DFT results

HfNb$_2$TaN$_4$ (hafnium niobium tantalum nitride) (No. 156) by MS0 → enthalpy of formation -1.3 eV atom⁻¹
Ag2ZnTiS4 (I-4, no. 82) by r²SCAN+SOC → electron effective mass m* 0.84 mₑ